First-principles data

Q: What does HSE give for Bi₂Te₃ (bismuth(III) telluride) [P3̄1c]?
A: The calculated band gap is 1.13 eV.
Experimentally, Bi2Te3 (R-3m) has a band gap of 0.15 eV (300 K).

Q: What does HSE give for Ag7MnGaSn3Te4Se8 [P1]?
A: The calculated band gap is 1.00 eV.

Task: estimate the HSEsol result for Zn₃₀OTe₂₃S₆ [P1].
Answer: calculated band gap 1.41 eV

Q: What does HSE give for InAlTe₂ [C2/c]?
A: The calculated band gap is 0.70 eV.

Q: What does HSE give for BeGa₂SnAs₄ [I4̄2m]?
A: The calculated band gap is 1.53 eV.

Q: What does HSE give for Zr₂GeAsS₄ [P3̄m1] (no spin)?
A: The calculated band gap is 0.72 eV.

Q: What does DD-r²SCANH give for SiO₂ (silicon dioxide) [Pm3̄m]?
A: The calculated band gap is 11.53 eV.
Experimentally, SiO2 (phase not stated) has a band gap of 9.0 eV (indirect).

Task: estimate the HSE result for HfTiO₄ (hafnium titanate) [I4₁/a].
Answer: calculated band gap 4.97 eV
Measurements on HfTiO4 (orthorhombic, Pbcn) find an optical gap of 3.42 eV (film, as deposited, indirect allowed transition, XPS Hf:Ti 0.48:0.52, optical absorption).

Task: estimate the HSE result for NaNbO₂ [P6₃/mmc].
Answer: calculated band gap 2.28 eV

Task: estimate the r²SCAN result for Zn₂Ti₅N₄ [P3̄m1].
Answer: calculated band gap 0.00 eV

Task: estimate the r²SCAN+rVV10 result for NaGeSi2BO8 [P-1].
Answer: calculated band gap 5.08 eV

Task: estimate the HSE result for LaBiIn2S6 [Pmn21].
Answer: calculated band gap 2.35 eV

Task: estimate the r²SCAN result for Ta₅W₂C₅ [P4/nmm].
Answer: calculated band gap 0.00 eV

Task: estimate the HSE result for Ca₂PbSnSi₂O₁₀ [P2₁/m].
Answer: calculated band gap 3.09 eV

Q: What does HSE give for EuGe2-type strontium digermanide?
A: The calculated band gap is 0.00 eV.

Task: estimate the r²SCAN result for Mg₁₉TiO₂₀ [Cmmm].
Answer: calculated band gap 0.90 eV